crystal & case & functional & remark & result \\
\hline
reaction Ru(acac)2(CO)2* → Ru(CH3C(O)CHC(CH2)O)(acac)(CO)2* + H* on Ru(0001) precovered with 15.7 Si per nm² & 1.59 nm² cell, acac: acetylacetonate & optB88-vdW//rev-vdW-DF2 & this method puts whole depositions too far uphill; an adsorbed state may be short-lived; the search may have missed a lower arrangement of the layer & energy of reaction with all species adsorbed separately -2.11 eV \\
monoclinic HfO$_2$ & pair made of a native O interstitial and a native O interstitial, charge +1, spin 1/2, about C1 symmetry, nucleus: Hf with 8 O at 2.08 to 2.26 Å, 2.21 Å from the atom with the most spin & HSE06 & the isotropic part lacks core polarization & ¹⁷⁷Hf principal hyperfine coupling constant (smallest in magnitude) -13.5 MHz; intermediate-magnitude principal value of the ¹⁷⁷Hf hyperfine tensor -14.3 MHz; ¹⁷⁷Hf principal hyperfine coupling constant (largest in magnitude) -15.4 MHz \\
the reaction MoH2* + H* → MoH* + H2* on Mo(111) & - & rev-vdW-DF2 & - & transition-state Mo–H bond length for the bond being broken 3.29 Å; d$_{TS}$(H–H) of the forming bond 1.16 Å; absolute value of the transition-state imaginary frequency, frozen slab 905 cm-1; q$_{Bader}$(ads) at the TS -0.74 e; zero-point energy correction to the forward activation energy -0.07 eV \\
Si & pair made of Se on a lattice site and H at an interstitial site, q = +1, C3v & RPBE at r²SCAN's lattice & - & H–Si bond length at the defect (64-site supercell, single k-point) 1.544 Å \\